DFT results

CsGeBiBr6 in P312, no. 149 / HSE / computed largest energy gap near the Fermi level: 3.538 eV / computed occupied-unoccupied gap: 3.538 eV